{"formula": "BaPtAuBi2", "case": "(100) slab, with a thickness of about 10 Å, orientation given in the ordered crystal's own axes", "xc": "GGA-PBEsol", "mean density of states in a window of roughly ±0.2 eV centred on EF [states/eV per atom]": 0.495}
{"formula": "HgAlSCl", "sg": "P3m1, No. 156", "xc": "r²SCAN+D3(BJ)-ATM", "remark": "doubtful: it relaxed to a cell whose proportions differ from the given one's by over 8%", "calculated direct band gap [eV]": 2.194}
{"formula": "CsCaSbBr6", "sg": "P312", "xc": "MACE-MPA-0 (machine-learned potential)", "bulk elastic modulus [GPa]": 10}
{"formula": "BaLa2ZnO5", "sg": "I4/mcm", "case": "Ga substituting for Zn, 1 in 4", "xc": "r²SCAN", "substitutional energy [eV]": 1.20}
{"formula": "BaIn2Ga2", "sg": "I4/mmm, No. 139", "case": "(100)-oriented surface, 7.1 Å thick", "xc": "r²SCAN", "E_vac − EF [eV]": 3.82}
{"formula": "Hf3Rh2NiGa3", "sg": "P-62m, No. 189", "case": "(10-10)-oriented surface, 18.4 Å thick", "xc": "HSE12s", "mean density of states in a window of roughly ±0.2 eV centred on EF [states/eV per atom]": 0.418}
{"formula": "Ba4CaInAl5", "sg": "P-6m2, No. 187", "xc": "HISS", "mean density of states in a window of roughly ±0.4 eV centred on EF [states/eV per atom]": 0.469}
{"formula": "VMo5Ge2", "sg": "P-4m2, No. 115", "case": "neutral antisite germanium on the molybdenum sublattice (Ge_{Mo}) (next to 2 V), 32-atom host supercell", "xc": "LDA", "mean density of states in a window of roughly ±0.4 eV centred on EF [states/eV per atom]": 0.569}
{"formula": "ZrIBr2", "sg": "Amm2", "case": "Cl substituting for I, 1 in 8", "xc": "r²SCAN+D3(BJ)-ATM", "substitutional energy [eV]": -0.93}
{"formula": "YCo3O6", "sg": "C2/m", "case": "Mn substituting for Co (site 1 of 2), 1 in 9", "xc": "r²SCAN", "a-axis lattice constant [Å]": 4.947, "cell length b [Å]": 8.428, "lattice parameter c [Å]": 5.513, "mean dopant–neighbour distance over the 6 closest atoms [Å]": 1.984, "change in average atomic volume [%]": 1.980}
{"formula": "B2 PdAl", "case": "substitutional tin on the palladium site (SnPd), 1 in every 16 substituted", "xc": "GGA-PBEsol", "mean density of states in a window of roughly ±0.4 eV centred on EF [states/eV per atom]": 0.290}
{"formula": "VNbCSn", "sg": "P-3m1", "case": "neutral C vacancy (next to 6 Nb), 32-atom cell", "xc": "r²SCAN", "average nearest-neighbor outward relaxation at the defect site [Å]": -0.032, "maximum host-atom displacement [Å]": 0.049}